DFT results

| Formula | Space group | System | Functional | Theoretical bandgap energy [eV] |
|---|---|---|---|---|
| Ba2TlSbO6 | I4/m | - | r²SCAN0+SOC | 2.50 |
| MgGa₂GeN₄ | I-42m | -1.5% axial strain along [001] at fixed cross-section | LDA (VWN) | 2.26 |